Calculated properties

Formula, Space group, Case, Method, Remark, Result
BCl3 adsorbed on the clean Ag(111) surface, -, "coverage 0.87 per nm², intact", r²SCAN+rVV10, -, deformation energy of the surface 0.00 eV; deformation energy of the adsorbate 0.00 eV; interaction energy of the deformed adsorbate and surface -0.48 eV; nonlocal dispersion term of the adsorption energy -0.34 eV; zero-point energy change on adsorption 0.00 eV; highest harmonic wavenumber of the adsorbate 929 cm-1
amorphous SiO2 with 1.4 free OH per nm², -, "etch step (*O)SiF3 + HF(g) + NH3(g) → *OH + NH3(g) + SiF4(g) (HF breaking the last Si-O back bond, with NH3 as the proton's relay; once the site has reacted with 2 HF), at the Si that starts bonded to F at 1.56, F at 1.57, F at 1.58 and O at 1.59 Å, whose 1.59 Å bond breaks, 1.45 nm² cell", r²SCAN+rVV10, "one patch of a glass that a learned potential made; one site of one small amorphous model; the surface is metastable, as it has a lower form", "change in the cell's outward dipole (after the step, with any gaseous product gone, from the surface before the step) 0.29 e Å"
F-43m GaP containing 7.7×10²⁰ cm⁻³ of Te_P defects (3.12% of P sites), -, "periodic array of neutral dopants, at the undoped r2SCAN lattice, no spin-orbit coupling", LAK on r²SCAN geometries, not checked against measurements; the sampled k-points may miss some valleys, Fermi level above the conduction band edge 0.213 eV
"breaking of the Si-O bond in a cluster model of SiO2, Si(OH)2F-OSi(OH)3, on reaction with F⁻ in the aqueous phase", -, "6 further explicit waters, etchant at 1 mol/L, associative path", r²SCAN-D4/SMD//B3LYP-D4, this method missed its lab check, "Gibbs energy barrier at 25 °C (largest rise from the reactants or any minimum reached first) 57.7 kJ/mol; log10 of the Eyring rate per bond in s⁻¹ (25 °C, 1 mol/L of etchant) 2.7"
H grain-boundary diffusion in fcc Cu along the Σ5 (210)[001] symmetric tilt boundary, -, -, r2SCAN, this method missed its lab check, segregation energy from its most stable site in bulk Cu (negative if bound) -0.28 eV
gaseous MoCl(OEt), -, name: chloro(ethoxo)molybdenum, G0W0@ωB97X-D3(BJ)//ωB97X-D3(BJ), not checked against measurements, "binding energy of occupied level 1 (counted from the highest, with levels of like energy grouped) 7.9 eV; binding energy of occupied level 2 (counted from the highest, with levels of like energy grouped) 8.3 eV; binding energy of occupied level 3 (counted from the highest, with levels of like energy grouped) 9.1 eV; binding energy of occupied level 4 (counted from the highest, with levels of like energy grouped) 10.8 eV; binding energy of occupied level 5 (counted from the highest, with levels of like energy grouped) 11.1 eV; binding energy of occupied level 6 (counted from the highest, with levels of like energy grouped) 11.2 eV"
"InGaZnO4 (amorphous, quench rate = 3 K/ps)", -, "In atom (bonded to 6 O; 3.87 Å from the defect) at interstitial H (charge -1; as a hydroxyl; nearest metals Ga at 2.4 Å, Ga at 2.4 Å, Zn at 2.6 Å, Ga at 3.2 Å and Ga at 3.3 Å)", r2SCAN, "not checked against measurements; a learned potential made the glass; it may ionize in a larger cell; metals trap two of the electrons, and in HSE06 such forms are almost never as stable as charge +1; without the cell's charged background, about 0.2 eV higher per unit of positive charge; with the core hole its sign may differ", initial-state In 1s binding-energy shift (relative to its element's mean in the defect-free film) 0.11 eV; initial-state In 1s binding-energy shift (relative to the same atom without the defect) -0.01 eV
β-Si3N4, -, "Si–O defect pair (Si_N–O_N), charge -1, spin 1/2, on the N site with 3 Si at a mean 1.74 Å and the N site with 3 Si at a mean 1.74 Å, about C1 symmetry, nucleus: N with 3 Si at 1.65 to 1.75 Å, 1.75 Å from the atom with the most spin", PBEsol on HSE06 geometries, -, isotropic ¹⁴N hyperfine coupling a 7.57 MHz; axial ¹⁴N hyperfine coupling b (A∥ = a + 2b) 1.75 MHz; quadrupole coupling eQVzz/h of ¹⁴N -1.78 MHz; net spin on the atom (in its Voronoi cell) 0.039 electrons
Si2H6* → 2 SiH3* on Cp-precovered Mo(110) (2.3 Cp/nm²), -, 1.75 nm² cell, harmonic transition-state theory on rev-vdW-DF2, "this method missed its lab check on clean surfaces' barriers; an adsorbed state may be short-lived; it may split as it lands; the path may rise further; only an estimate, as no saddle converged", log10 of the forward rate constant in s⁻¹ (200 °C) 12.5; log10 of the forward rate constant in s⁻¹ (300 °C) 12.4; log10 of the forward rate constant in s⁻¹ (400 °C) 12.3
fluorinated α-Al2O3 (0001) surface bearing 15.3 bridging F atoms/nm², -, "recoil ejection of AlF3 from the surface, kick along the outward normal to the group AlF3 as a whole with ligands that it shared with its neighbours, which has 3 Al-O and 3 F-Al bonds to the surface and whose Al lies 0.84 Å below the highest atom, 1.37 nm² cell at 0 K", HSE06 on r²SCAN geometries, not checked against measurements, frozen-atom removal energy (to take neutral AlF3 far away with every atom frozen) 8.51 eV
reaction tmm* → CH2C(CH)CH2* + H* on Hf/N-terminated HfN(100), -, tmm: trimethylenemethane, r²SCAN+rVV10//rev-vdW-DF2, not checked against measurements, reaction energy (each species adsorbed separately) 0.62 eV
zinc-blende AlAs, "F-43m, cubic", "H at an interstitial site, net spin 0 μB at charge +1 and 1 μB at charge 0", HSE06, one charge is never the lowest (negative U); such values missed their lab check, "relaxation energy (charge +1, from the geometry of charge 0) 1.71 eV"
a free-standing (101) film of 4 cation layers cut from polar orthorhombic (Pca21) ZrO2, -, "polar axis c, with 3 H2O taken up on each face and 1 × (H⁺ taken off on the positive face and H⁺ added on the negative face) per 37 Å² cell", LDA on r²SCAN+rVV10 geometries, not checked against measurements; the bare film is only metastable, "energy change from the bare film (per cell, taking up H2O, negative if favorable) -10.524 eV"
AlSb, "F-43m, cubic", "Sb recoil, bonded to 4 Al, 144-atom cell at 0 K, kicked about 3° off [-1-1-1], 3° from pointing at a bonded neighbour, on a line that passes 0.1 Å from the Al atom 2.7 Å ahead", r²SCAN molecular dynamics, "not checked against measurements; the damage lies in a narrow window, as a stronger kick left none; from the kinematics of one head-on collision with a free atom", minimum Xe ion energy to give the threshold recoil (for any lasting damage) 10.4 eV; minimum electron energy to give the threshold recoil (for any lasting damage) 411 keV
the reaction Si3H8* → SiH3SiH2* + SiH3* on Si-terminated tetragonal MoSi2(112) precovered with 14.5 F per nm², -, 1.24 nm² cell, optB88-vdW//rev-vdW-DF2, "the same calculation in rev-vdW-DF2 missed its lab check on clean surfaces' barriers; the surface itself rearranges; the layer rearranges into a lower form than its reference; the layer has a lower arrangement that the search missed; counts from the reactant's rearranged layer; may include a further rebuilding of the surface; no saddle, and the path may rise further", energy of the proposed path's top above the adsorbed reactant 2.53 eV
O_i near the o-Hf0.5Zr0.5O2(100)/a-SiO2 interface, -, "3.0 Å into the orthorhombic Hf0.5Zr0.5O2 from interface 2, bonded to 1 Hf + 2 Zr at charge +1, bonded to 1 Hf + 2 Zr at charge -2", r2SCAN, one site in one model; the defect moves or rebonds away from this site; its depth differs with its charge; the same calculation in HSE06 missed its lab check, transition level above valence band of orthorhombic Hf0.5Zr0.5O2 (0/-2) 1.58 eV
Ni(CH2CHCH2)Cp adsorbed on Al-terminated NiAl(100), -, -, RPBE//rev-vdW-DF2, the same calculation in rev-vdW-DF2 missed its lab check on binding energies, harmonic free energy of adsorption at 10 Pa (200 °C) -0.59 eV; harmonic free energy of adsorption at 10 Pa (300 °C) -0.29 eV; harmonic free energy of adsorption at 10 Pa (400 °C) 0.00 eV
(CH3)3CNH2 adsorbed on the (0001) surface of Ru precovered with 3.1 Me-amd per nm², -, "1.59 nm² cell, Me-amd: N,N'-dimethylacetamidinate", r²SCAN+rVV10//rev-vdW-DF2, the same calculation in rev-vdW-DF2 missed its lab check on clean surfaces; the clean surface's cell may differ in width; it binds differently on the clean surface, change in adsorption energy from the clean surface (positive if weaker) 1.22 eV
monoclinic HfO2, -, "H–Nb defect pair (H_i–Nb_Hf), charge +1, spin 1/2, about C1 symmetry, nucleus: O with 1 Nb at 2.15 Å and 3 Hf at 2.16 to 2.24 Å, 2.15 Å from the atom with the most spin", PBEsol on HSE06 geometries, -, isotropic ¹⁷O hyperfine coupling a -0.41 MHz; axial ¹⁷O hyperfine coupling b (A∥ = a + 2b) -3.14 MHz; quadrupole coupling eQVzz/h of ¹⁷O 1.01 MHz; net spin on the atom (in its Voronoi cell) 0.025 electrons
elementary step SiBrCl* + * → SiCl* + Br* on Mo5Si3(110) with Si termination, -, -, r²SCAN+rVV10//rev-vdW-DF2, the same calculation in rev-vdW-DF2 missed its lab check, activation barrier from the adsorbed reactant 0.64 eV
Sn substituting for Co at the coincidence interface of Si-terminated CoSi2(111) with two sheets of graphene, -, "most stable site, one solute atom per 1.10 nm², matched at 3:7 surface cells, rotated by 10.9°, graphene strained by 0.1% and 0.1%", r²SCAN+rVV10, "an idealized interface, with no sites tried inside the graphene", shortest Sn-Si distance from the solute 2.57 Å; shortest Sn-C distance from the solute 3.25 Å; Bader charge of the Sn solute 0.15 e; Voronoi volume of the Sn solute 20.1 Å³
OsSi, "Pm-3m, cubic", "free-standing wire, 0.94 nm across and running along [111],, 28 atoms per repeat, as Os14Si14, 300 K, current along the wire", PBEsol on rescaled r²SCAN geometries, not checked against measurements, ballistic conductance (Fermi level shifted by -0.2 eV) 6.91 G₀; ballistic conductance (Fermi level shifted by -0.1 eV) 7.37 G₀; ballistic conductance (Fermi level shifted by +0.1 eV) 5.63 G₀; ballistic conductance (Fermi level shifted by +0.2 eV) 4.12 G₀
amorphous 1:2:1 indium-gallium-zinc oxide, -, "O atom (bonded to 2 Ga and 1 Zn; 3.14 Å from the defect) at interstitial H (charge -1; as a hydroxyl; nearest metals Ga at 2.5 Å, In at 2.7 Å, In at 3.0 Å, Ga at 3.1 Å and Zn at 3.1 Å)", LAK on r²SCAN geometries, "such values missed their lab check; a learned potential made the glass; it may ionize in a larger cell; metals trap two of the electrons, and in HSE06 such forms are almost never as stable as charge +1", quadrupole coupling C_Q of ¹⁷O 4.80 MHz
4H-SiC, -, "Pt at an interstitial site, 4H polytype, charge -1, spin 1/2, about C1 symmetry, nucleus: Pt with 3 C at 2.01 to 2.30 Å and 5 Si at 2.13 to 2.60 Å, part of the defect, 2.13 Å from the atom with the most spin", DD-PBE0 on HSE06 geometries, transition-metal guests' couplings missed their lab check, isotropic ¹⁹⁵Pt hyperfine coupling a -29.7 MHz; axial ¹⁹⁵Pt hyperfine coupling b (A∥ = a + 2b) 19.4 MHz